When the Cr(La) defect in hexagonal La2O3 (space group P-3m1) (defect charge -2, electron spin 5/2, point symmetry ~C1) is calculated with DD-PBE0 on HSE06 geometries (remark: this charge is never the stable one; the ground state is unsure), the net spin on all the Cr atoms is 4.43 electrons, the net spin on all the La atoms is 0.15 electrons and the net spin on all the O atoms is 0.43 electrons.